Simulation summary

ZrAs₂S₆ (space group P4₂/m) / GGA-PBE / polycrystalline shear modulus in the Voigt-Reuss-Hill approximation: 6.73 GPa / Young's modulus (Voigt–Reuss–Hill average): 17.32 GPa / elastic modulus C11: 22.53 GPa / elastic modulus C12: 0.59 GPa / elastic modulus C13: 7.19 GPa / elastic modulus C33: 67.48 GPa
W₃MoS₂Se₆ (space group Pm), As on the Se site (AsSe) (site 5 of 6), 1-in-12 replacement / GGA-PBE (remark: doubtful: the moment doesn't fit the electron count, so bands are partly filled on this k-mesh) / total magnetic moment per cell: 0.637 Bohr magnetons / maximum spin magnetic moment on a single atom: 0.108 Bohr magnetons
Fe₂Pd₃Pt₃ (space group Fmm2) / GGA-PBE / D_calc: 14.30 g cm⁻³ / mean nearest-neighbour (NN) spacing: 2.711 Å / cell parameter a: 5.504 Å / cell length b: 7.670 Å / unit-cell edge length c: 11.18 Å / average bond length from Pd to its 12 closest atoms: 2.766 Å
Mg₂HgZnTe₄ (space group C2) / HSE06@PBE / calculated Eg: 1.9 eV
CoPd₂Ni₃ (space group Amm2), (0 1 0) facet, thickness t = 5.6 Å / EAM (force field) / E_surf: 1.7 J m⁻²
GaP (gallium phosphide) (space group R-3m) / r2SCAN+D3(BJ) / calculated largest Eg near the Fermi energy: 1.011 eV / calculated electronic gap between occupied and empty levels: 1.011 eV; vs lab value: GaP (F-43m): band gap 2.24 eV (p-type)
ZrZnP (space group P31m), As substituting for P (next to 3 Zn and 6 Zr), 1 in 9 / SevenNet-l3i5 (machine-learned potential) / substitution energy: 0.4 eV
D022 VPt₃, (1 0 0) facet, thickness t = 7.7 Å / r²SCAN (remark: doubtful) / workfunction: 5.1 eV
YInAlN₃ (space group P3m1), neutral Al self-interstitial (Alᵢ), 24-atom supercell / GGA-PBE / maximum displacement of a host atom from its unrelaxed position: 0.590 Å
SnPbGeSiO₈ (space group P2) / PBE0@PBE / calculated Eg: 3.2 eV
Mo₄GaS₈ (space group F-43m), (0 0 1) facet, thickness t = 9.7 Å / r2SCAN+D3(BJ)-ATM / maximum spin magnetic moment on a single atom: 0.179 Bohr magnetons
ordered Mg₀.₇₅Cd₀.₂₅, slab cut parallel to the (111) plane, roughly 13 angstroms thick / RPBE / density of states within about 0.2 eV of the Fermi energy: 0.432 states/eV per atom